Within HSE06, P-site N in indium phosphide (remark: shallow levels aren't counted) is found to have an only thermodynamically stable charge state of 0 e. Within HSE06, the complex formed by O-site Cl and Zn-site Li in zinc oxide (remark: shallow levels aren't counted) is found to have an only thermodynamically stable charge state of 0 e. The complex formed by Ga-site Be and Ga-site Zn in CuAu-I ordered As2GaIn (P-4m2, No. 115) (long-range-ordered alloy) was studied in HSE06 (remark: shallow levels aren't counted), where its only thermodynamically stable charge state equals -2 e. Substitutional C in silicon was studied in HSE06 (remark: shallow levels aren't counted), where its only thermodynamically stable charge state equals 0 e. Within HSE06, the Li interstitial in gallium arsenide (remark: shallow levels aren't counted) is found to have an only thermodynamically stable charge state of 1 e. F on O's site next to Ge on In's site in bixbyite In2O3 (Ia-3) was studied in HSE06 (remark: shallow levels aren't counted), where its only thermodynamically stable charge state equals 2 e. Within HSE06, the complex formed by Ga-site In and Ga-site Si in gallium nitride (remark: shallow levels aren't counted) is found to have an only thermodynamically stable charge state of 1 e. Si-site As in zincblende GeSi (long-range-ordered alloy) was studied in HSE06 (remark: shallow levels aren't counted), where its only thermodynamically stable charge state equals 1 e.